At the HSE06 level, Cs2HfF6 [P-3m1] (remark: the highest of several in any direction) shows a Γ-point LO phonon wavenumber of 526 1/cm.
According to r²SCAN+rVV10, xenotime ytterbium phosphate (remark: the highest of several in any direction; with HSE06's ε∞) has a Γ-point LO phonon wavenumber of 1217 1/cm.
According to r²SCAN, potassium chromate (K2CrO4) [Pnma, No. 62] (remark: the highest of several in any direction) has a Γ-point LO phonon wavenumber of 994 1/cm.
At the HSEsol level, alpha-potassium lutetium tungstate (remark: the highest of several in any direction) shows a Γ-point LO phonon wavenumber of 978 1/cm.
According to HSEsol, alpha-antimony telluride (remark: the highest of several in any direction) has a Γ-point LO phonon wavenumber of 172 1/cm.
At the r²SCAN+D3 level, orthorhombic terbium manganite (remark: the highest of several in any direction; with HSE06's ε∞) shows a Γ-point LO phonon wavenumber of 737 1/cm.
At the r²SCAN+rVV10 level, ordered chalcopyrite zinc tin phosphide (remark: the highest of several in any direction) shows a Γ-point LO phonon wavenumber of 364 1/cm.
According to r²SCAN+D4, scheelite-type calcium molybdate [I41/a, No. 88] (remark: the highest of several in any direction) has a Γ-point LO phonon wavenumber of 920 1/cm.
According to PBE+D3, 1T-zirconium disulfide (remark: the highest of several in any direction) has a Γ-point LO phonon wavenumber of 344 1/cm.
At the LDA level, Rb2ZrF6 [P-3m1] (remark: the highest of several in any direction) shows a Γ-point LO phonon wavenumber of 598 1/cm.
At the PBEsol level, tetragonal BiOI [P4/nmm] (remark: the highest of several in any direction) shows a Γ-point LO phonon wavenumber of 480 1/cm.
According to revPBE, C12A7 (Ca12Al14O33) [I-4, No. 82] (remark: the highest of several in any direction) has a Γ-point LO phonon wavenumber of 877 1/cm.
According to RPBE, perovskite rubidium cobalt fluoride (remark: the highest of several) has a Γ-point LO phonon wavenumber of 372 1/cm.
At the r²SCAN+rVV10 level, perovskite potassium copper fluoride [I4/mcm, No. 140] (remark: the highest of several in any direction; with HSE06's ε∞) shows a Γ-point LO phonon wavenumber of 576 1/cm.
At the vdW-DF-cx level, europium(II) fluoride (EuF2) [Fm-3m, No. 225] (remark: the same as its TO mode, since it is a metal in this method) shows a Γ-point LO phonon wavenumber of 174 1/cm. In the lab, EuF2 (Fm-3m) shows a zone-centre LO phonon of 347 cm⁻¹ (fluorite, 298 K).
According to revPBE, TmPO4 [I41/amd] (remark: the highest of several in any direction) has a Γ-point LO phonon wavenumber of 1129 1/cm.
At the HSE06 level, RuO2 [P42/mnm] (remark: the highest of several in any direction) shows a Γ-point LO phonon wavenumber of 793 1/cm.
According to revPBE+D3, copper(II) metaarsenite (CuAs2O4) [P42/mbc, No. 135] (remark: the highest of several in any direction) has a Γ-point LO phonon wavenumber of 722 1/cm.
At the B3LYP level, wurtzite cadmium sulfide [P63mc, No. 186] (remark: the highest of several in any direction) shows a Γ-point LO phonon wavenumber of 287 1/cm. When CdS (P63mc) is measured, the zone-centre LO phonon is 38 meV, or 306 cm⁻¹ (approximate value).
At the r²SCAN level, wurtzite beryllium oxide (remark: the highest of several in any direction) shows a Γ-point LO phonon wavenumber of 1112 1/cm. In the lab, BeO (P63mc) shows a zone-centre LO phonon of 1097 cm⁻¹ (wurtzite (bromellite), E1).
At the PBEsol level, pyrophanite (manganese titanate) [R-3, No. 148] (remark: the highest of several in any direction) shows a Γ-point LO phonon wavenumber of 653 1/cm.
At the vdW-DF2 level, rock salt europium selenide (remark: the same as its TO mode, since it is a metal in this method) shows a Γ-point LO phonon wavenumber of 118 1/cm. Experimentally, it has a zone-centre LO phonon of 182 cm⁻¹ (face centered cubic).
At the r²SCAN+D4 level, barium orthovanadate (Ba3V2O8) [R-3m, No. 166] (remark: the highest of several in any direction) shows a Γ-point LO phonon wavenumber of 938 1/cm.
At the HSE06+D3 level, spinel cadmium chromite [Fd-3m, No. 227] (remark: the highest of several) shows a Γ-point LO phonon wavenumber of 711 1/cm.
At the LAK level, NaCl-type ytterbium monosulfide (remark: the same as its TO mode, since it is a metal in this method) shows a Γ-point LO phonon wavenumber of 212 1/cm. In experiments on it, the zone-centre LO phonon is 272 cm⁻¹ (IR).
At the PBE+D3 level, FeSb2O4 [P42/mbc] (remark: D3 may have made this false; the highest of several in any direction) shows a Γ-point LO phonon wavenumber of 667 1/cm.
At the r²SCAN+rVV10 level, wakefieldite (yttrium orthovanadate) (remark: the highest of several in any direction) shows a Γ-point LO phonon wavenumber of 974 1/cm.
According to B3LYP, spinel zinc cobaltite (remark: the highest of several) has a Γ-point LO phonon wavenumber of 720 1/cm.
At the r²SCAN+rVV10 level, mercury chromium sulfide (HgCr2S4) [Fd-3m, No. 227] (remark: the highest of several; with HSE06's ε∞) shows a Γ-point LO phonon wavenumber of 382 1/cm.
At the HSEsol level, geikielite (magnesium titanate) (remark: the highest of several in any direction) shows a Γ-point LO phonon wavenumber of 841 1/cm.
At the revPBE level, portlandite (calcium hydroxide) (remark: the highest of several in any direction) shows a Γ-point LO phonon wavenumber of 3747 1/cm.
At the revPBE level, wurtzite GaN [P63mc] (remark: the highest of several in any direction) shows a Γ-point LO phonon wavenumber of 686 1/cm. As measured, it has a zone-centre LO phonon of 742 cm⁻¹ (wurtzite, 298 K, E1, Raman).